[PBEsol] hydroxylated α-Al2O3(0001) (15.3 bridging OH/nm²), band of the antisymmetric C-H stretch of CH2 bonded to two C (mixed with the symmetric C-H stretch of CH3 bonded to C; one mode per cell) at the reacting site after the step O-H* + Ru(EtCp)2 → O-Ru(EtCp)* + EtCpH, slab model with a cell area of 1.4 nm² (remark: such values missed their lab check in r2SCAN+rVV10; the product may have lower forms): harmonic wavenumber = 2938 cm-1
[HSE06 at r2SCAN's lattice] gallium arsenide (GaAs), V_As-Si_Ga pair, charge 0, Cs symmetry, local vibrational mode: the 2nd highest of 3: harmonic wavenumber (64-site cell, one k-point) = 332 cm-1
[r2SCAN+rVV10] SiO2(101) (α-cristobalite, 4.9 single silanols/nm²), band of the Si-O stretch of O bonded to Hf and Si (mixed with the Hf-O stretch of O bonded to Hf and Si; one mode per cell) at the reacting site before the step O-HfI3* + H2O → O-HfI2(OH)* + HI (earlier: HfI4 binds at O-H and loses I as HI), slab model with a cell area of 1.6 nm² (remark: such values missed their lab check in r2SCAN+rVV10): harmonic wavenumber = 1018 cm-1, harmonic wavenumber with D in place of H = 1019 cm-1
[r2SCAN+rVV10] otherwise H-covered Ge(001)-2×1, band of the antisymmetric deformation of GeH3 bonded to Ge (4 modes per cell) at the reacting site after the step Ge2H6(g) → GeH3* + GeH3* (at the two atoms of one dimer (bare Ge and bare Ge)), 2.6 nm² cell (remark: the product may have lower forms): harmonic wavenumber (intensity-weighted mean) = 877 cm-1, harmonic wavenumber with D in place of H = 623 cm-1
[r2SCAN] wurtzite GaN in P63mc, Fe on Ga's site next to interstitial Be, charge 0, Cs symmetry, local vibrational mode: the 4th highest of 4 found about its light atoms, in a phonon gap (remark: its lab check passed, but had no case like this): harmonic wavenumber = 375 cm-1
[rev-vdW-DF2] bare Ru(0001), band of the W-C stretch of C bonded to O and W (2 modes per cell) at the reacting site before the step W(CO)5* → W(CO)4* + CO* (earlier: W(CO)6 dissociates at its bond to CO), 1.0 nm² cell (remark: such values missed their lab check in r2SCAN+rVV10): harmonic wavenumber (intensity-weighted mean) = 391 cm-1
[rev-vdW-DF2] adsorbate-free Ir(111), band of the bend of CH bonded to two C and Pt (mixed with the bend of CH bonded to two C and Ir; C-C stretch of CH bonded to two C and Pt; the 2nd highest in wavenumber of 4 such; one mode per cell) at the reacting site after the step Pt(MeCp)Me3 → Pt(MeCp)Me2* + Me*, slab model with a cell area of 1.0 nm² (remark: such values missed their lab check in r2SCAN+rVV10; other bonds also changed, which the equation doesn't show; the product may have lower forms): harmonic wavenumber = 1044 cm-1
[PBEsol] β-Si3N4(0001) surface terminated with 6.0 NH2 and 6.0 NH per nm², band of the rock of CH3 bonded to N (the highest in wavenumber of 3 such; 2 modes per cell) at the reacting site after the step N-H* + HfCp(NMe2)3 → N-Hf(C5H5)(NMe2)2* + HNMe2, slab model with a cell area of 1.5 nm² (remark: such values missed their lab check in r2SCAN+rVV10; the product may have lower forms): harmonic wavenumber (intensity-weighted mean) = 1219 cm-1
[PBEsol at r2SCAN's lattice] indium phosphide (InP), P_In-Mg_In pair, charge -1, C1 symmetry, local vibrational mode: the highest of 14 found about its light atoms (remark: further local modes may be missing): harmonic wavenumber (64-site cell, one k-point) = 406 cm-1
[RPBE] 2H-tungsten disulfide, C_S-C_S pair, 2H polytype, at the measured lattice, charge -2, D3h symmetry, local vibrational mode: the 2nd highest of 5, shared by the defect's C and C, 2-fold degenerate: harmonic wavenumber = 709 cm-1
[rev-vdW-DF2] AlN(10-10), with one OH on each top Al and one H on each top N, band of the N-H stretch of hydrogen-bonded NH bonded to three Al (one mode per cell) at the reacting site after the step O-H* + HfCl4 → O-HfCl3* + HCl, 0.9 nm² cell (remark: the product may have lower forms): harmonic wavenumber = 3164 cm-1
[PBEsol] clean monoclinic ZrO2(-111) surface, band of the symmetric C-H stretch of CH3 bonded to N (one mode per cell) at the reacting site after the step SiMe3(NMe2) → SiMe3* + NMe2*, slab model with a cell area of 1.3 nm² (remark: such values missed their lab check in r2SCAN+rVV10; the product may have lower forms): harmonic wavenumber = 2885 cm-1
[r2SCAN+rVV10] otherwise H-covered Si(110), band of the twist of SiH2 bonded to C and Ge (mixed with the rock of CH3 bonded to Si; one mode per cell) at the reacting site after the step SiH3CH3(g) → SiH2CH3* + H* (at two bonded surface atoms (bare Ge and bare Ge)), 1.3 nm² cell (remark: the product may have lower forms): harmonic wavenumber = 612 cm-1, harmonic wavenumber with D in place of H = 438 cm-1
[RPBE] 2H-MoS2 in P63/mmc, C on S's site next to N on S's site, 2H polytype, at the measured lattice, charge -1, C3v symmetry, local vibrational mode: the highest of 4, 2-fold degenerate: harmonic wavenumber = 718 cm-1
[RPBE at r2SCAN's lattice] o-hafnium oxide in Pca21, Sc_Hf-C_O pair, charge +2, at a 3-fold site of O, C1 symmetry, local vibrational mode: the highest of 2 (remark: its lab check passed, but had no case like this): harmonic wavenumber = 1055 cm-1
[r2SCAN+rVV10] OH-terminated amorphous InGaZnO4 (6.9 OH nm⁻²), band of the Al-Cl stretch of Cl bonded to Al (one mode per cell) at the reacting site before the step O-AlCl2* + H2O → O-AlCl(OH)* + HCl (earlier: AlCl3 monomer binds at O-H and loses Cl as HCl), slab model with a cell area of 1.2 nm² (remark: such values missed their lab check in r2SCAN+rVV10; one small patch, and a learned potential made the glass): harmonic wavenumber = 538 cm-1, harmonic wavenumber with D in place of H = 534 cm-1
[HSE06 at r2SCAN's lattice] cadmium telluride (CdTe), P_Te-P_Te pair, charge +1, C2v symmetry, local vibrational mode: the 2nd highest of 5, shared by the defect's P and P: harmonic wavenumber (64-site cell, one k-point) = 310 cm-1
[rev-vdW-DF2] zinc-blende ZnS(110), with one H2S for each top Zn, a third of them split into SH and H, band of the symmetric S-H stretch of hydrogen-bonded SH2 bonded to Zn (one mode per cell) at the reacting site after the step S-H* + MoO2Cl2 → S-MoO2Cl* + HCl, 1.2 nm² cell (remark: the product may have lower forms): harmonic wavenumber = 2277 cm-1
[PBEsol at r2SCAN's lattice] diamond (carbon), C_i center, charge -1, D2 but nearly D2d symmetry, local vibrational mode: the 2nd highest of 2: harmonic wavenumber = 1569 cm-1
[rev-vdW-DF2] adsorbate-free Mo(110), band of the symmetric Ru-C stretch of CH2 bonded to C and Ru (one mode per cell) at the reacting site after the step Ru(dmbd)(CO)3 → Ru(dmbd)(CO)2* + CO* (dmbd = 2,3-dimethylbutadiene), slab model with a cell area of 1.1 nm² (remark: such values missed their lab check in r2SCAN+rVV10; the product may have lower forms): harmonic wavenumber = 377 cm-1
[r2SCAN] bixbyite In2O3 in Ia-3, Si on In's site next to interstitial O, charge +1, C1 symmetry, local vibrational mode: the highest of 5 found about its light atoms, mainly a stretch of O-O (remark: its lab check passed, but had no case like this): harmonic wavenumber = 930 cm-1, harmonic wavenumber (³⁰Si in place of ²⁸Si at the defect's Si) = 928 cm-1, harmonic wavenumber (¹⁸O in place of ¹⁶O at the defect's O) = 899 cm-1, harmonic wavenumber (¹⁸O in place of ¹⁶O at an O 1.47 Å from the defect's O) = 913 cm-1
[rev-vdW-DF2] adsorbate-free Ta(110), band of the bend of CH bonded to two C and two Ta (mixed with the C-C stretch of CH bonded to two C and two Ta; the 6th highest in wavenumber of 9 such; 3 modes per cell) at the reacting site after the step RuCp2 → Ru(C5H5)* + C5H5*, slab model with a cell area of 1.2 nm² (remark: such values missed their lab check in r2SCAN+rVV10; the product may have lower forms): harmonic wavenumber (intensity-weighted mean) = 857 cm-1
[PBEsol] bare W(110), band of the W-O stretch of O bonded to Mo and W (mixed with the Mo-O stretch of O bonded to Mo and W; one mode per cell) at the reacting site after the step MoO2Cl2 → MoO2Cl* + Cl*, 1.1 nm² cell (remark: such values missed their lab check in r2SCAN+rVV10; the product may have lower forms): harmonic wavenumber = 484 cm-1
[HSE06 at r2SCAN's lattice] 4H-SiC in P63mc, Be on Si's site next to interstitial O, 4H polytype, charge -1, Cs symmetry, local vibrational mode: the 3rd highest of 4, in a phonon gap (remark: its lab check passed, but had no case like this): harmonic wavenumber = 715 cm-1